Simulation summary

Formula & Case & Theory & Remark & Log10 of the uptake rate on W(110) over that on SiOCH (250 °C) & Log10 of the uptake rate on W(110) over that on SiOCH (350 °C) \\
\hline
adsorbate-free W(110) against model SiOCH (methylated a-SiO$_2$, 2.8 Si-bound CH$_3$ and 1.4 OH per square nanometre) & initial uptake of bis(ethylcyclopentadienyl)ruthenium with no inhibitor, precursor supplied at 10 Pa & transition-state theory on optB88-vdW//r²SCAN+rVV10 (no better than guessing on published processes) & r2SCAN+rVV10 missed its lab check on sticking probabilities; first steps on ideal surfaces, not a film's selectivity; one patch of a glass that a learned potential made; the slab may have a lower form; this approach missed its lab check on selectivity; uptake on SiOCH may be too high; uptake on W(110) may be too high & 14.7 & 12.4 \\